Computed values

## ThGeS₄ in I4₁/amd, no. 141
r2SCAN+rVV10 results
hole effective mass in the ab plane: 1.4 m₀
m*_h,∥c: 0.96 m₀

## ordered VSe₀.₅S₁.₅ in Pm, no. 6
r2SCAN+rVV10 results
average net Bader charge per V atom: 1.53 e
average net Bader charge per Se atom: -0.60 e
average net Bader charge per S atom: -0.82 e

## strontium yttrium sulfide (SrYS₂) in P4/mmm, no. 123
r2SCAN results
CIELAB lightness L*: 46
CIELAB a* (+ red, − green): 35
CIE 1976 b* coordinate: 38
colour coordinate C* (CIELAB): 52

## Sc4Pt5Al in P4/mmm
r2SCAN results
CIELAB lightness L*: 79
CIELAB a* (+ red, − green): -4
CIE 1976 b* coordinate: 24
colour coordinate C* (CIELAB): 24

## intermetallic La₄NiIn in C2/c, no. 15
r2SCAN results
n(La 5d) per atom summed over filled states: 2.3
occupied La 5d band center relative to the Fermi level: -1.33 eV
n(La 4f) per atom summed over filled states: 0.1
occupied La 4f band center relative to the Fermi level: -1.13 eV
n(Ni 3d) per atom summed over filled states: 8.8
occupied Ni 3d band center relative to the Fermi level: -2.12 eV

## calcium magnesium germanide (CaMgGe) in P4/nmm, no. 129
r2SCAN results
volume per atom: 23.6 Å³ per atom

## KBr₂F₈ in C2/m, no. 12
r2SCAN+rVV10 results
net magnetic moment μ: 0.00 μB/atom

## intermetallic LaY₂Ir₇Cu₂ in R3̄m, no. 166
r2SCAN results
N(E_F): 0.60 per eV per atom